Computed values

formula & space group & functional & HSE06 adsorption energy of OH [eV] \\
\hline
A-type Tm2SiO5(100) surface & - & the study of adsorption in HSE06 (starting from r²SCAN's structures) & 2.08 \\
ZnO(110) surface & F-43m & the study of adsorption in HSE06 (starting from r²SCAN's structures) & 1.71 \\